- YRuSi (space group P4/nmm): PBEsol (remark: without LO-TO splitting) top optical phonon 356 cm⁻¹
- Mg2SCl2 (space group R-3m): r²SCAN+D4 mean electron mass 0.53 electron masses
- InAl3P3Sb (space group Pmm2): HSE06 calculated band gap 1.53 eV
- BaAl3Si (space group I4mm): PET-MAD-S 1.6 (machine-learned potential) energy of formation -0.30 eV per atom
- NaScS2 (space group R3m): M11-L hole mass (harmonic mean over directions) 0.607 m_e
- AcAg2BSeS3 (space group P1): vdW-DF2 volume 23.0 Å³ per atom
- Y2GeC (space group R-3m): PBEsol elastic Debye temperature 378.5 K
- Ga7P3As3Sb (space group R3m), ε_[0001] = +1.2%, uniaxial: r2SCAN lattice constant a 3.980 Å, lattice constant c 69.31 Å, density 4.860 g/cm³, mean distance to the nearest neighbour 2.420 Å, shortest distance from Ga to its first shell of neighbours 2.363 Å, longest distance from Ga to its first shell of neighbours 2.657 Å
- K4TeSe (space group P4/mmm): PBEsol (remark: without LO-TO splitting) top optical phonon 145 cm⁻¹
- CsRb3K2As2 (space group P3m1), +2% [0001] uniaxial strain, lateral dimensions fixed: r2SCAN energy relative to the unstrained cell 1.195 meV/atom, uniaxial stress, positive in tension 0.437 GPa
- Sn3Pb3S2Se4 (space group C2), (010) in-plane biaxial strain of +1%, no out-of-plane cell relaxation: r2SCAN (remark: without LO-TO splitting) top optical phonon 187 cm⁻¹
- MgMo2Pt3 (space group P4/mmm): PBEsol volume 15.1 Å³ per atom